Calculated properties

The (101) surface of UNiAs2 [P4/nmm] was studied in r²SCAN, where its vacuum work function equals 4.48 eV. W(110) (Pm-3n) on top of Lu2Sn2O7(110) (Fd-3m) was studied in r2SCAN+rVV10 (remark: this method failed a lab check: work of separation), where its work of interfacial separation equals 2.44 J/m². Within r2SCAN+rVV10 with HSE06 band edges, BaTiO3(210) (P4mm)/Li3Sb(111) (Fm-3m) is found to have a VBO (film − the substrate) of -3.38 eV and a CBO (film − the substrate) of -1.12 eV. Zr9S2(101) (I41/amd) on top of ZnSnF6(01-12) (R-3) was studied in r2SCAN+rVV10, where its minimum interfacial distance equals 2.03 Å and its interfacial dipole equals -2.37 eV. the junction between Sr0.5Ca0.5SnO3 and Sr0.5Pb0.5ZrO3, pseudomorphic on NdScO3(001) was studied in a dielectric-dependent hybrid + SOC, where its VBO (first layer − the second layer) equals -1.64 eV, its theoretical Eg(first layer) equals 4.56 eV and its theoretical Eg(second layer) equals 4.09 eV. CeO2(110) (Fm-3m)/Ge(110) (Fd-3m), coincidence cell 2 was studied in r2SCAN+rVV10 with HSE06 band edges, where its VBO (film − the substrate) equals -2.75 eV and its CBO (film − the substrate) equals 0.0561 eV. Sn(100)/BaO-ended BaSnO3(001) was studied in r2SCAN+rVV10 (remark: this method failed a lab check: a work of adhesion's change between two substrates), where its work of separation (WoS) equals 0.620 J/m², its Wad (capped at 2γ_metal) equals 0.620 J/m² and its Young's contact angle equals 87.5 °. the junction between InGaAs (In fraction 0.375) and InGaP (In fraction 0.8125), pseudomorphic on In0.6875Ga0.3125As(001) was studied in HSE06 + SOC, where its CBO (second layer − the first layer) equals 0.381 eV, its VBO (first layer − the second layer) equals 0.389 eV, its theoretical Eg(first layer) equals 0.460 eV and its theoretical Eg(second layer) equals 1.23 eV. Within r2SCAN+rVV10, FeGa3(001) (P42/mnm) on top of YCuO2(11-22) (P63/mmc) is found to have a work of interfacial separation of 1.94 J/m², a minimum interfacial distance of 1.86 Å and an interfacial dipole of 0.378 eV. Within r²SCAN, trigonal ZnTiN2 [#156] is found to have an average volume per atom of 10.6 Å3/atom. Within r2SCAN+rVV10 with HSE06 band edges, the Ti3C2Cl2/1L-ZrSe3 junction (remark: this method failed a lab check: a barrier's change between two contacts, against spectra) is found to have an electron injection barrier of 0.358 eV and a hole injection barrier of 0.866 eV. KNdTe2(10-14) (R-3m) on top of SnO2(100) (P42/mnm) was studied in r2SCAN+rVV10, where its work of interfacial separation equals 1.02 J/m², its minimum interfacial distance equals 2.33 Å and its interfacial dipole equals -1.35 eV. Within r2SCAN+rVV10 with HSE06 band edges, TiAl3(112) (I4/mmm) on a GeTe(11-20) (R3m) substrate, coincidence cell 2 (remark: this method failed a lab check: a barrier's change between two metals on one substrate) is found to have an electron injection barrier of 0.732 eV. YB12(111) (Fm-3m) on a SrAgP(10-10) (P63/mmc) substrate was studied in r2SCAN+rVV10 with HSE06 band edges (remark: this method failed a lab check: a barrier's change between two metals on one substrate), where its electron injection barrier equals 1.24 eV and its hole injection barrier equals -0.293 eV. Within r2SCAN+rVV10, LaNi2(111) (Fd-3m) on top of TiB2(0001) (P6/mmm) is found to have a work of interfacial separation of 4.68 J/m², a minimum interfacial distance of 2.17 Å and a ΔΦ (film relative to the substrate) of -2.88 eV. LaB6(111) (Pm-3m) on top of Tl2BeF4(100) (Pnma) was studied in r2SCAN+rVV10 (remark: this method failed a lab check: work of separation), where its work of interfacial separation equals 0.727 J/m². KPrS2(0001) (R-3m) on top of Bi2Te2Se(0001) (R-3m) was studied in r2SCAN+rVV10, where its work of interfacial separation equals 0.229 J/m², its minimum interfacial distance equals 3.66 Å and its interfacial dipole equals -1.54 eV. Within r²SCAN, monoclinic Pr3NiTe [#11] is found to have a ΔEf of -0.76 eV per atom. Within r2SCAN+rVV10 with HSE06 band edges, NbRu(111) (P4/mmm) on a ZrMo2O8(20-1) (C2/c) substrate (remark: this method failed a lab check: a barrier's change between two metals on one substrate) is found to have an electron injection barrier of 0.373 eV and a hole injection barrier of 3.96 eV. P(010) (Cmce)/Ba2ZnN2(110) (I4/mmm) was studied in r2SCAN+rVV10 with HSE06 band edges, where its VBO (film − the substrate) equals 0.447 eV and its CBO (film − the substrate) equals -0.344 eV. Ti2InN(0001) (P63/mmc) on top of Hf(0001) (P63/mmc) was studied in r2SCAN+rVV10, where its work of interfacial separation equals 4.41 J/m², its minimum interfacial distance equals 3.11 Å and its ΔΦ (film relative to the substrate) equals 0.318 eV. Within HSE06 + SOC, the junction between GaAsSb (Sb fraction 0.125) and AlAs, pseudomorphic on GaAs(001) is found to have a CBO (second layer − the first layer) of 0.112 eV, a VBO (first layer − the second layer) of 0.802 eV, a theoretical Eg(first layer) of 1.06 eV and a theoretical Eg(second layer) of 1.97 eV. Pnnm CaCl2(010) on I4/mcm Ba3SiO5(112) was studied in r2SCAN+rVV10, where its work of interfacial separation equals 0.671 J/m², its minimum interfacial distance equals 2.20 Å and its interfacial dipole equals 2.81 eV. trigonal ordered Ga0.5Al0.5N [#156] was studied in r2SCAN+rVV10, where its B0 equals 207 GPa.